Relaxed structures from a DFT study of these cases:
- an O vacancy with added 2 F near the interface of La-doped HfO2/SiO2 on Si(001)
- an O vacancy near the interface of La-doped HfO2/SiO2 on Si(001)

They can include metastable forms and reference structures, such as a clean host or a free molecule. Learned potentials proposed many of the starting structures, and made any amorphous part.

A periodic cell (F2H4Hf29La4O127Si122), relaxed in HSE06:
288
Lattice="10.8885 0 0 0 10.8885 0 -0.2157 0.2866 38.3443" pbc="T T T"
Si 7.346 1.488 0.137
Si 6.393 6.605 0.33
Si 3.542 9.467 0.301
Si 9.228 3.971 0.446
Si 4.282 4.345 0.54
Si 1.623 7.014 0.478
Si 9.927 10.028 0.534
Si 0.654 0.953 0.62
Si 5.526 2.624 1.502
Si 5.292 8.325 1.534
Si 7.993 5.514 1.691
Si 10.865 8.212 1.679
Si 2.482 0.044 1.769
Si 8.226 0.097 1.807
Si 10.727 2.788 1.814
Si 2.756 5.528 1.872
Si 4.009 1.433 2.932
Si 6.705 4.072 3.035
Si 9.409 6.889 2.989
Si 6.694 9.613 2.962
Si 1.28 4.157 3.08
Si 4.053 6.997 3.118
Si 9.409 1.505 3.247
Si 1.234 9.556 3.174
Si 5.329 0.078 4.346
Si 2.667 2.783 4.377
Si 5.375 5.518 4.384
Si 10.77 5.539 4.384
Si 8.052 8.252 4.353
Si 10.786 0.079 4.494
Si 8.02 2.84 4.526
Si 2.636 8.253 4.5
Si 3.978 4.184 5.743
Si 1.301 1.446 5.79
Si 6.644 1.433 5.787
Si 9.43 4.209 5.798
Si 1.237 6.878 5.785
Si 6.734 6.877 5.754
Si 4.001 9.643 5.787
Si 9.386 9.602 5.771
Si 8.037 0.078 7.119
Si 5.307 2.826 7.131
Si 10.794 2.825 7.117
Si 2.608 5.518 7.118
Si 5.355 8.249 7.106
Si 10.768 8.264 7.126
Si 2.644 0.094 7.162
Si 8.08 5.558 7.16
Si 3.964 1.481 8.518
Si 9.403 1.458 8.458
Si 1.25 4.179 8.488
Si 6.689 4.181 8.485
Si 3.972 6.897 8.462
Si 9.427 6.928 8.512
Si 1.251 9.619 8.494
Si 6.69 9.62 8.485
Si 5.355 0.124 9.837
Si 10.788 0.137 9.824
Si 8.023 2.791 9.839
Si 5.325 5.549 9.838
Si 10.798 5.56 9.838
Si 2.615 8.241 9.845
Si 8.047 8.282 9.848
Si 2.577 2.821 9.861
Si 9.418 4.168 11.124
Si 3.95 4.179 11.184
Si 1.27 6.879 11.243
Si 6.687 6.915 11.198
Si 3.985 9.651 11.151
Si 9.399 9.692 11.153
Si 1.224 1.487 11.251
Si 6.653 1.474 11.276
Si 2.656 0.114 12.533
Si 8.049 5.476 12.471
Si 5.335 8.325 12.526
Si 10.762 8.335 12.464
Si 8.085 0.135 12.591
Si 5.21 2.831 12.623
Si 10.719 2.884 12.583
Si 2.624 5.463 12.615
Si 9.423 6.892 13.72
Si 1.236 9.691 13.828
Si 6.644 4.203 13.887
Si 3.993 6.931 13.852
Si 6.705 9.669 13.927
Si 9.374 1.556 13.991
Si 3.841 1.476 14.079
Si 1.24 4.104 14.051
Si 0.266 0.52 15.086
Si 0.157 5.903 15.087
Si 7.879 7.98 15.07
Si 2.404 8.106 15.089
Si 5.585 5.846 15.182
Si 5.553 0.358 15.261
Si 7.711 2.671 15.307
Si 1.928 2.23 15.429
O 1.28 7.005 15.538
O 6.751 6.931 15.63
O 6.638 1.498 15.738
O 8.803 8.469 16.334
H 4.991 5.279 16.419
H 10.752 10.904 16.416
O 10.346 5.497 16.502
O 3.077 8.68 16.454
O 4.965 10.541 16.61
O 8.149 3.47 16.67
O 1.968 2.426 17.097
Si 3.709 9.855 17.35
O 2.571 10.92 17.687
Si 8.857 8.398 17.93
Si 10.43 5.711 18.077
Si 8.066 4.021 18.183
Si 1.866 1.335 18.337
O 7.181 5.367 18.369
O 9.427 9.796 18.448
O 9.815 7.177 18.519
O 7.393 8.054 18.498
O 0.313 0.907 18.642
O 1.048 5.736 18.644
O 9.552 4.491 18.693
O 4.221 9.226 18.734
O 7.432 2.839 19.072
O 5.183 6.806 19.098
Si 6.796 6.71 19.204
Si 10.259 10.763 19.451
O 2.527 1.754 19.746
Si 4.259 7.965 19.737
O 3.187 4.804 19.832
O 5.634 0.964 19.946
Si 2.025 5.905 19.912
O 2.761 7.351 19.976
Si 6.449 2.31 20.239
O 0.29 9.668 20.29
O 9.27 0.608 20.455
O 5.459 3.585 20.572
O 7.328 6.721 20.732
O 5.088 8.615 20.988
O 2.832 10.044 21.02
Si 4.162 4.444 21.08
O 1.027 5.744 21.231
O 0.543 3.122 21.252
Hf 4.701 10.723 21.291
F 9.585 4.99 21.508
La 9.939 7.631 21.462
O 7.309 2.145 21.603
Si 1.344 9.896 21.555
Hf 2.161 2.031 21.737
O 8.382 9.209 21.719
O 4.836 5.722 21.796
Si 0.22 4.482 21.955
Hf 8.235 0.324 22.124
O 3.231 3.708 22.149
O 0.959 0.404 22.286
La 7.129 4.606 22.405
Hf 6.665 8.242 22.406
O 3.919 1.158 22.528
O 0.981 8.665 22.486
O 6.255 10.404 22.541
O 7.636 6.678 23.259
O 0.078 4.376 23.516
O 9.464 0.525 23.571
O 2.409 6.794 23.689
O 10.114 7.408 23.688
O 5.149 7.95 23.679
Hf 4.243 6.255 23.76
O 1.856 2.062 23.916
O 5.553 4.524 24.082
F 7.826 3.262 24.169
Hf 0.349 0.789 24.435
O 7.441 9.019 24.392
Hf 0.995 7.926 24.537
O 5.795 1.397 24.75
Hf 3.707 1.523 24.685
O 3.964 10.453 24.852
Hf 8.59 7.415 24.999
O 1.193 9.985 25.038
Hf 5.988 10.151 25.193
Hf 10.736 4.306 25.524
Hf 6.248 3.33 25.574
O 8.997 5.434 25.568
O 0.693 6.109 25.555
O 10.399 2.119 25.749
O 4.156 6.137 25.75
O 9.889 8.408 26.185
O 4.352 2.811 26.264
O 2.229 7.97 26.286
O 2.484 0.998 26.391
O 4.961 8.804 26.508
Hf 2.961 9.801 26.561
O 1.572 4.047 26.733
Hf 2.365 5.967 26.729
O 7.77 3.065 26.85
O 6.325 5.09 26.836
O 6.895 10.874 26.786
O 7.536 7.355 26.88
Hf 5.447 6.913 27.189
Hf 9.298 1.926 27.547
Hf 8.252 5.282 27.489
O 9.991 4.075 27.552
O 9.803 10.852 27.815
Hf 3.467 1.969 27.919
Hf 9.083 8.655 27.997
O 4.216 10.825 28.022
O 3.886 5.94 28.182
O 1.204 6.126 28.417
O 1.81 9.605 28.418
Hf 6.336 0.244 28.652
O 9.294 6.68 28.68
O 0.02 2.088 28.807
Hf 0.806 4.052 28.76
O 7.768 1.649 29.143
O 5.191 2.053 29.112
O 2.648 3.367 29.124
O 7.538 9.484 29.09
O 5.837 7.156 29.224
Hf 0.42 10.981 29.268
O 7.961 4.615 29.408
O 10.426 9.059 29.494
O 2.37 0.906 29.561
Hf 1.213 7.712 29.712
O 3.269 7.974 29.822
Hf 3.344 10.007 29.969
Hf 4.2 6.095 30.135
Hf 6.767 3.206 30.196
O 5.36 10.113 30.212
O 5.142 4.354 30.517
O 0.025 4.572 30.614
Hf 6.515 8.482 30.623
Hf 9.166 5.825 30.732
O 2.277 5.666 30.841
O 8.17 7.519 30.913
O -0.082 7.073 31.026
O -0.063 0.494 31.231
La 3.624 2.331 31.213
O 1.556 9.28 31.156
O 6.107 1.971 31.721
O 5.157 7.307 31.727
O 1.224 2.846 31.765
O 7.933 4.213 31.831
Si 1.387 4.62 31.801
O 3.413 10.881 31.862
La 9.79 8.853 32.027
Si 0.093 1.753 32.234
O 9.496 2.314 32.369
O 7.331 9.505 32.487
O 2.962 4.222 32.62
O 9.324 6.543 32.93
Si 8.519 3.369 33.092
O 0.676 5.173 33.133
Hf 2.339 9.69 33.051
Si 6.061 1.924 33.339
Si 4.661 7.375 33.286
O 3.147 7.923 33.307
O 0.571 1.286 33.732
O 4.85 2.985 33.697
O 5.844 0.401 33.837
Si 4 4.402 33.84
O 4.799 5.822 33.785
O 7.413 2.547 33.936
Si 10.184 5.591 33.869
O 0.345 9.682 33.867
Si 6.535 9.791 33.875
O 5.538 8.505 34.064
O 9.329 4.239 34.159
O 3.077 10.655 34.627
Si 0.077 11.02 34.787
O 9.45 0.452 35.266
O 3.291 4.412 35.263
O 10.567 6.175 35.322
O 7.417 9.814 35.252
Si 2.63 0.373 36.027
O 2.736 1.99 36.073
O 1.019 10.938 36.101
Si 8.262 10.768 36.249
Si 2.503 3.552 36.36
O 0.963 4.055 36.36
Si 0.101 5.399 36.669
O 7.28 0.954 37.025
O 3.488 10.609 37.251
H 6.799 7.418 37.433
O 9.044 9.933 37.403
O 9.68 4.976 37.498
O 0.934 6.474 37.517
H 0.759 1.774 37.633
O 3.138 3.901 37.782
O 8.001 3.118 38.199
O 5.065 5.753 38.218
O 2.395 8.47 38.253

A periodic cell (H4Hf29La4O128Si122), relaxed in r2SCAN:
287
Lattice="10.8885 0 0 0 10.8885 0 -0.2157 0.2866 38.3443" pbc="T T T"
Si 7.336 1.492 0.126
Si 6.399 6.609 0.316
Si 3.543 9.474 0.285
Si 9.228 3.975 0.441
Si 4.277 4.349 0.511
Si 1.623 7.013 0.456
Si 9.927 10.033 0.504
Si 0.658 0.963 0.592
Si 5.515 2.631 1.489
Si 5.298 8.331 1.52
Si 7.992 5.516 1.686
Si 10.861 8.213 1.657
Si 2.481 0.05 1.754
Si 8.229 0.098 1.791
Si 10.734 2.792 1.801
Si 2.756 5.53 1.854
Si 4.009 1.433 2.926
Si 6.703 4.073 3.029
Si 9.413 6.89 2.982
Si 6.702 9.614 2.956
Si 1.286 4.159 3.072
Si 4.057 6.996 3.104
Si 9.415 1.505 3.236
Si 1.235 9.555 3.16
Si 5.335 0.08 4.343
Si 2.671 2.786 4.377
Si 5.378 5.52 4.384
Si 10.777 5.541 4.382
Si 8.058 8.253 4.354
Si 10.79 0.078 4.49
Si 8.025 2.84 4.519
Si 2.641 8.254 4.491
Si 3.985 4.184 5.748
Si 1.307 1.445 5.792
Si 6.653 1.433 5.788
Si 9.436 4.208 5.798
Si 1.245 6.879 5.786
Si 6.741 6.878 5.758
Si 4.008 9.642 5.787
Si 9.394 9.601 5.776
Si 8.045 0.078 7.127
Si 5.317 2.825 7.139
Si 10.801 2.825 7.125
Si 2.616 5.519 7.127
Si 5.363 8.25 7.115
Si 10.778 8.263 7.135
Si 2.653 0.094 7.169
Si 8.089 5.557 7.168
Si 3.974 1.479 8.53
Si 9.413 1.456 8.472
Si 1.26 4.179 8.501
Si 6.701 4.179 8.498
Si 3.983 6.896 8.476
Si 9.439 6.925 8.525
Si 1.262 9.618 8.508
Si 6.7 9.62 8.499
Si 10.799 0.135 9.844
Si 5.366 0.122 9.857
Si 2.589 2.822 9.878
Si 8.036 2.789 9.858
Si 5.337 5.548 9.856
Si 10.81 5.558 9.859
Si 2.628 8.24 9.864
Si 8.061 8.281 9.866
Si 9.432 4.163 11.149
Si 3.963 4.178 11.208
Si 6.702 6.913 11.219
Si 3.998 9.648 11.178
Si 9.414 9.689 11.181
Si 1.237 1.486 11.272
Si 6.668 1.47 11.3
Si 1.285 6.878 11.267
Si 8.064 5.473 12.498
Si 10.78 8.333 12.498
Si 2.667 0.113 12.56
Si 8.098 0.132 12.625
Si 10.736 2.881 12.615
Si 2.642 5.464 12.647
Si 5.353 8.321 12.555
Si 5.225 2.829 12.65
Si 9.444 6.881 13.752
Si 6.66 4.2 13.918
Si 4.016 6.928 13.889
Si 1.254 9.691 13.867
Si 9.393 1.552 14.031
Si 6.722 9.66 13.965
Si 3.856 1.472 14.11
Si 1.258 4.102 14.088
Si 0.281 0.513 15.136
Si 0.18 5.902 15.131
Si 7.907 7.972 15.105
Si 2.432 8.108 15.129
Si 5.608 5.842 15.225
Si 5.564 0.351 15.296
Si 7.723 2.669 15.344
Si 1.945 2.229 15.475
O 1.304 7.009 15.577
O 6.782 6.921 15.684
O 6.652 1.492 15.772
O 8.854 8.464 16.354
H 5.013 5.272 16.461
O 3.104 8.67 16.503
H 10.766 10.888 16.462
O 10.388 5.501 16.554
O 8.139 3.464 16.716
O 4.976 10.553 16.655
O 1.998 2.432 17.144
Si 3.724 9.857 17.397
O 2.57 10.909 17.731
Si 8.88 8.398 17.954
Si 10.463 5.698 18.137
Si 8.093 4.008 18.235
Si 1.881 1.337 18.384
O 7.195 5.351 18.432
O 7.398 8.052 18.482
O 9.426 9.807 18.48
O 9.83 7.173 18.558
O 0.318 0.934 18.676
O 9.586 4.461 18.706
O 1.065 5.718 18.745
O 4.251 9.239 18.783
O 5.177 6.812 19.117
O 7.496 2.827 19.157
Si 6.79 6.724 19.206
Si 10.27 10.774 19.479
O 2.559 1.743 19.792
Si 4.258 7.968 19.781
O 3.221 4.792 19.94
O 5.698 0.951 20.012
Si 2.043 5.886 20.025
O 2.772 7.344 20.031
Si 6.5 2.303 20.319
O 0.316 9.678 20.289
O 9.285 0.624 20.492
O 5.512 3.588 20.605
O 7.303 6.78 20.743
O 5.094 8.602 21.044
O 2.859 10.002 21.005
O 0.56 3.172 21.224
Si 4.224 4.431 21.166
Hf 4.695 10.722 21.32
O 1.092 5.742 21.357
La 9.96 7.536 21.421
O 9.529 5.147 21.489
Si 1.371 9.885 21.551
O 7.344 2.153 21.708
O 8.39 9.212 21.709
Hf 2.132 2.101 21.762
Si 0.058 4.511 21.926
O 4.925 5.717 21.861
Hf 8.257 0.305 22.157
O 1.005 0.397 22.298
O 3.338 3.676 22.262
La 7.345 4.699 22.252
Hf 6.707 8.272 22.392
O 1.025 8.641 22.477
O 3.897 1.127 22.553
O 6.246 10.414 22.617
O 7.632 6.718 23.273
O -0.035 4.227 23.507
O 9.488 0.55 23.596
O 2.575 6.827 23.655
O 10.161 7.391 23.704
Hf 4.392 6.29 23.791
O 5.237 8.023 23.797
O 1.843 2.08 23.93
O 5.914 4.502 24.117
Hf 0.393 0.753 24.447
O 7.537 9.068 24.397
Hf 1.078 7.873 24.473
Hf 3.686 1.491 24.664
O 5.755 1.455 24.786
O 3.943 10.422 24.84
Hf 8.632 7.431 24.981
O 1.213 9.912 25.035
Hf 5.97 10.093 25.128
Hf 10.733 4.256 25.485
O 8.993 5.415 25.532
O 0.776 6.021 25.451
O 10.444 2.082 25.745
Hf 6.074 3.379 25.711
O 4.226 5.978 25.757
O 9.903 8.376 26.232
O 4.19 2.861 26.266
O 2.271 7.889 26.271
O 2.411 0.954 26.367
O 7.832 2.939 26.458
O 4.943 8.762 26.517
Hf 2.932 9.754 26.545
Hf 2.381 5.886 26.716
O 6.849 10.812 26.749
O 1.549 3.978 26.756
O 7.503 7.317 26.847
O 6.317 4.991 27.07
Hf 5.441 6.899 27.22
Hf 9.252 1.897 27.466
O 9.932 4.041 27.526
Hf 8.281 5.33 27.478
O 9.756 10.826 27.777
Hf 3.354 1.958 27.907
Hf 9.052 8.687 27.992
O 4.163 10.822 27.994
O 3.864 5.919 28.195
O 1.162 6.099 28.368
O 1.758 9.582 28.384
Hf 6.266 0.245 28.592
Hf 0.743 4.025 28.746
O 9.271 6.696 28.676
O -0.028 2.064 28.775
O 7.696 1.705 29
O 5.127 2.072 29.051
O 7.501 9.52 29.09
O 2.588 3.366 29.155
O 5.812 7.175 29.228
Hf 0.378 10.97 29.238
O 7.992 4.586 29.381
O 2.314 0.888 29.544
O 10.383 9.058 29.492
Hf 1.184 7.679 29.678
O 3.244 7.973 29.765
Hf 3.301 9.991 29.949
Hf 4.172 6.107 30.142
Hf 6.735 3.224 30.151
O 5.311 10.138 30.191
O 5.128 4.369 30.501
O -0.006 4.574 30.605
Hf 6.486 8.519 30.622
Hf 9.127 5.823 30.737
O 2.224 5.739 30.816
O 8.126 7.518 30.898
O -0.121 7.068 31.007
O 1.533 9.241 31.142
O -0.073 0.481 31.213
La 3.602 2.308 31.195
O 6.115 1.958 31.672
O 5.114 7.344 31.713
O 1.206 2.854 31.751
O 7.896 4.223 31.816
Si 1.368 4.641 31.771
O 3.378 10.865 31.849
La 9.768 8.862 32.008
Si 0.074 1.754 32.207
O 9.466 2.307 32.314
O 2.962 4.259 32.544
O 7.285 9.518 32.465
O 9.293 6.524 32.916
Hf 2.304 9.67 33.037
Si 8.502 3.363 33.06
O 0.677 5.186 33.119
Si 6.047 1.924 33.295
Si 4.63 7.384 33.278
O 3.103 7.899 33.313
O 4.83 2.99 33.635
O 0.548 1.301 33.713
O 5.801 0.411 33.812
Si 3.984 4.412 33.788
O 4.799 5.825 33.757
O 7.396 2.54 33.91
Si 10.173 5.581 33.852
O 0.319 9.688 33.856
Si 6.496 9.803 33.861
O 9.336 4.212 34.129
O 5.5 8.518 34.06
O 3.062 10.64 34.605
Si 0.056 11.035 34.772
O 9.428 0.476 35.244
O 3.248 4.414 35.197
O 7.395 9.828 35.227
O 10.545 6.171 35.305
Si 2.621 0.373 36.003
O 2.734 1.991 36.03
O 1.004 10.947 36.083
Si 8.243 10.781 36.228
Si 2.49 3.553 36.319
O 0.944 4.046 36.336
Si 0.093 5.399 36.652
O 7.26 0.962 37.006
O 3.484 10.616 37.229
H 6.813 7.42 37.423
O 9.036 9.937 37.372
O 9.671 4.987 37.49
O 0.948 6.47 37.487
H 0.776 1.794 37.612
O 3.146 3.917 37.731
O 8.007 3.116 38.184
O 5.067 5.759 38.194
O 2.395 8.474 38.23
